Task: estimate the r2SCAN ΔSCF on r2SCAN+rVV10 geometries result for a surface Mo atom (bonded to 10 Mo, and to Br and Ti of the adsorbate; 0.1 Å above the adsorbate-free surface's top heavy atom; one of 2 alike) beside intact adsorbed TiBr4 on pristine Mo(110) (at a coverage of 0.89/nm²) (remark: its lab check passed, but had no case like this; partly dissociated, with a bond stretched by over 18%; at best metastable, as a reacted form is lower).
Answer: Mo 3d5/2 core-level binding energy (CLBE, Fermi-level reference, aligned to one measured peak) 227.80 eV, Mo 3d5/2 relative binding energy (substrate line set to zero) -0.09 eV, initial-state contribution to the substrate-referenced molybdenum 3d5/2 binding-energy shift 0.05 eV and final-state component of the Mo 3d5/2 CLS (referenced to the substrate line) -0.14 eV